cubic CrTa [Pm-3m, cubic] by r2SCAN => E_f 0.1 eV/atom